According to r2SCAN on HSE06 geometries, technetium incorporated on the titanium sublattice (TcTi) in rutile titania (space group P42/mnm) (charge +1, spin 1, about C2 symmetry, nucleus: Ti with 6 O at 1.91 to 2.07 Å, 3.63 Å from the atom with the most spin, mean of 2 alike) (remark: hardly checked against measurements for such a metal; in a test radical the isotropic part was over 25% off the all-electron value) has an isotropic HFCC of titanium-47 of -2.11 MHz and an A_dip(⁴⁷Ti) (A∥ = A_iso + 2A_dip) of -0.30 MHz.
At the PBEsol on HSE06 geometries level, aluminum incorporated on the magnesium sublattice paired with titanium incorporated on the magnesium sublattice (AlMg–TiMg) in magnesia (space group Fm-3m) (charge 0, spin 3/2, about C2v symmetry, nucleus: Ti with 6 O at 2.23 to 2.24 Å, part of the defect and with the most spin) (remark: transition-metal guests' couplings missed their lab check; not a gapped ground state in this method; much of the isotropic part may be the PAW potential's error; the orbital term is left out, and may be large) shows an isotropic HFCC of titanium-47 of 15.7 MHz.